DFT results

With DFT-r2SCAN, we obtain for a (101̄0)-oriented surface of Sc₂InSe (P6₃/mmc, #194) (In (out of Sc₂In) termination above 2 Sc (out of Sc₂In) and 2 Se) a mean tensile surface stress (τ11 + τ22)/2 of 0.4 N/m.

Calculations on a (1 0 0)-oriented surface of AuBe5-type ZrCu₅ (a half-occupied layer of Cu termination above 2 Cu) with DFT-r2SCAN yield a mean tensile surface stress (τ11 + τ22)/2 of 1.6 N/m.

Calculations on a (1 0 1)-oriented surface of BaFe₂P₂ (I4/mmm, #139) (P termination above Fe) with DFT-r2SCAN yield a mean tensile surface stress (τ11 + τ22)/2 of 0.0 N/m.

With r2SCAN+U+rVV10, we obtain for a (1 0 0)-oriented surface of C₆H₁₂N₂NiO₆ (P2₁, #4) (H (out of CH₂) termination above a half-occupied layer of H, OH (out of COH), C (out of COH), a half-occupied layer of H, CH (out of CH₂), C, H and N) a mean tensile surface stress (τ11 + τ22)/2 of 0.1 N/m.

With r2SCAN+rVV10, we obtain for the (010) surface of AgInSeS (Cc) (ending in Ag over InSeS) a mean tensile surface stress (τ11 + τ22)/2 of 0.4 N/m.

With DFT-r2SCAN, we obtain for a (1 0 0)-oriented surface of Sr₂Pd₂Al (Fdd2, #43) (a half-occupied layer of Al termination above Sr) a mean tensile surface stress (τ11 + τ22)/2 of 0.9 N/m.

With DFT-r2SCAN, we obtain for the (010) surface of M-type LuTaO4 (C2/c) (ending in 2 O over Lu) a mean tensile surface stress (τ11 + τ22)/2 of 1.3 N/m.

With DFT-r2SCAN, we obtain for a (1 1 1)-oriented surface of NdPt₂ (Fd3̄m, #227) (a half-occupied layer of Pt termination above Nd) a mean tensile surface stress (τ11 + τ22)/2 of 2.4 N/m.

Calculations on a (1 1 0)-oriented surface of face-centered cubic Co (Co termination above Co) with DFT-r2SCAN yield a mean tensile surface stress (τ11 + τ22)/2 of 1.5 N/m.

With DFT-r2SCAN, we obtain for the (001) surface of CaFePN (P4/nmm) (ending in CaN over P) a mean tensile surface stress (τ11 + τ22)/2 of 1.9 N/m.

With r2SCAN+rVV10, we obtain for the (10-10) surface of Pr2Co2I (P63/mmc) (ending in half a plane of Pr over Co2I) a mean tensile surface stress (τ11 + τ22)/2 of 0.5 N/m.

With DFT-r2SCAN, we obtain for the (100) surface of β-PtO2 (Pnnm) (ending in O over Pt) a mean tensile surface stress (τ11 + τ22)/2 of 1.7 N/m.

With DFT-r2SCAN, we obtain for a (0 0 1)-oriented surface of SrAgVO₄ (P2₁/m, #11) (O termination above Ag and V) a mean tensile surface stress (τ11 + τ22)/2 of -0.1 N/m.

With DFT-r2SCAN, we obtain for a (1 0 1)-oriented surface of V₄Zn₅ (I4/mmm, #139) (a half-occupied layer of V₂Zn termination above VZn₂) a mean tensile surface stress (τ11 + τ22)/2 of 1.4 N/m.

With DFT-r2SCAN, we obtain for a (1 0 1)-oriented surface of RbNa₂NiO₂ (I4/mmm, #139) (a half-occupied layer of Rb termination above Na) (remark: The ionisation energy lies outside the usual range, so it may be wrong) a mean tensile surface stress (τ11 + τ22)/2 of 0.7 N/m.

With DFT-r2SCAN, we obtain for a (1 0 1)-oriented surface of YBi₂Cu₂O₄Se₂ (I4/mmm, #139) (O termination above Bi) a mean tensile surface stress (τ11 + τ22)/2 of 0.5 N/m.

Calculations on a (0 0 1)-oriented surface of La₂Y₃Ni₂ (C2/m, #12) (Y termination above Ni) with DFT-r2SCAN yield a mean tensile surface stress (τ11 + τ22)/2 of 0.4 N/m.

Calculations on the (10-10) surface of Zr5CoSb3 (P63/mcm) (ending in Sb over Zr) with DFT-r2SCAN yield a mean tensile surface stress (τ11 + τ22)/2 of 2.4 N/m.

Calculations on the (001) surface of RbHg2 (Imma) (ending in 2 Hg over Rb) with DFT-r2SCAN yield a mean tensile surface stress (τ11 + τ22)/2 of 0.0 N/m.

With DFT-r2SCAN, we obtain for a (1 0 1)-oriented surface of Ta₈Fe (I4/mmm, #139) (3 Ta termination above Ta₂Fe) a mean tensile surface stress (τ11 + τ22)/2 of 2.3 N/m.

With DFT-r2SCAN, we obtain for a (1 1 1)-oriented surface of TiCuGa₂ (P4/mmm, #123) (TiCuGa₂ termination above TiCuGa₂) a mean tensile surface stress (τ11 + τ22)/2 of 2.1 N/m.

With r2SCAN+rVV10, we obtain for a (0 2 1)-oriented surface of CsAgBr₂ (Cmcm, #63) (Cs termination above Br) a mean tensile surface stress (τ11 + τ22)/2 of 0.2 N/m.

Calculations on a (3 1 2̄)-oriented surface of Zr₄N₅ (C2/m, #12) (N termination above Zr₄N₃) with DFT-r2SCAN yield a mean tensile surface stress (τ11 + τ22)/2 of 2.7 N/m.

Calculations on a (1 0 0)-oriented surface of ScMg₂Ag (F4̄3m, #216) (a half-occupied layer of ScMg termination above MgAg) with DFT-r2SCAN yield a mean tensile surface stress (τ11 + τ22)/2 of 1.5 N/m.